At the DFT-PBEsol level, Sb substituting for Se in trigonal Se [P3221] (under +1.6% of biaxial strain in the (0001) plane, 3.7% Sb) (remark: doubtful) shows a cell spin magnetic moment of 0.147 μ_B and a largest local spin magnetic moment μ_spin of 0.022 μ_B.
According to DFT-PBE, a neutral hafnium vacancy defect (site 1 of 2) in Hf2TiGeO8 [Cm, #8] (calculated in a cell of 36 atoms) (remark: doubtful) has a cell spin magnetic moment of 2 μ_B.
According to SCAN, Sb substituting for Ti in geikielite (MgTiO3) [R-3] (1 in 8) has a cell spin magnetic moment of 1 μ_B and a largest local spin magnetic moment μ_spin of 0.218 μ_B.
According to DFT (LDA), phosphorus substituting for selenium (site 2 of 5) in ordered WSe1.25Te0.75 [P3m1, #156] (20% P doping) (remark: doubtful) has a cell spin magnetic moment of 0.000 μ_B and a largest local spin magnetic moment μ_spin of 0.000 μ_B.
According to PBE+U, a neutral manganese vacancy defect (site 1 of 2) in BiMn2SbO6 [R3, #146] (calculated in a cell of 30 atoms) has a cell spin magnetic moment of 19 μ_B and a largest local spin magnetic moment μ_spin of 4.273 μ_B.
According to PBE+D3, gallium substituting for germanium in β-trigermanium tetranitride [P6_3/m, #176] (1/12 substitution) (remark: doubtful: the moment doesn't fit the electron count, so bands are partly filled on this k-mesh) has a cell spin magnetic moment of 0.853 μ_B and a largest local spin magnetic moment μ_spin of 0.093 μ_B.
At the DFT-PBE level, yttrium substituting for strontium (site 1 of 2) in Ba2Sr2MoRuO8 [C2, #5] (1/6 substitution) shows a cell spin magnetic moment of 1 μ_B.
At the DFT (LDA) level, a neutral tin vacancy defect (site 1 of 3) in tin monocarbide (SnC) [P6_3mc, #186] (calculated in a cell of 36 atoms) (remark: doubtful: the moment doesn't fit the electron count, so bands are partly filled on this k-mesh) shows a cell spin magnetic moment of 2.75 μ_B and a largest local spin magnetic moment μ_spin of 0.747 μ_B.